First-principles data

## zinc selenide (ZnSe), zinc-site indium, charge +1
r2SCAN meta-GGA results
average Bader charge of 4 Se atoms 2.6 Å from the defect center: -0.79 e
average Bader charge of 12 Zn atoms 4.1 Å from the defect center: 0.80 e